orthorhombic RuB(010) (Immm), 4.9 Å film by HSE06 → computed band gap 0.0 eV
trigonal MnCr2O8 (P-3), isolated sheet, 1 layer by GW (G0W0 from r2SCAN) → computed band gap 3.6 eV
monoclinic InGa3AlP4Sb (Pm) by ωB97X → computed band gap 5.0 eV
orthorhombic SrCa2Te3(010) (Immm), 12.8 Å film by HSE06 → computed band gap 2.6 eV
monoclinic KAl2NbO6(001) (C2/c), 8.5 Å film by HISS+SOC → computed band gap 5.1 eV
hexagonal CoNi3(11-20) (P-6m2), 4.9 Å film by PBEsol → computed band gap 0.0 eV
ζ-Fe2N-type CV2(110), 10.6 Å film by HSEsol → computed band gap 0.0 eV; vs experiment: bulk VC0.5 (alloy, orthorhombic, Pbcn): band gap = 0 eV (a metal, no gap)
Y3PtZn3Si2 (P-62m), (10-10) surface, 5.9 Å film by r²SCAN → computed band gap 0.0 eV
monoclinic Ti4CuSi4 (C2/m) by HSE06 → computed band gap 0.0 eV
monoclinic GaAl3Sb4 (Cm) by PBEsol → computed band gap 0.4 eV
Ti4SnC2P (P-6m2), (11-20) surface, 4.7 Å film by HSE06 → computed band gap 0.0 eV
orthorhombic TaW5As6 (Amm2) by HSE06 → computed band gap 0.0 eV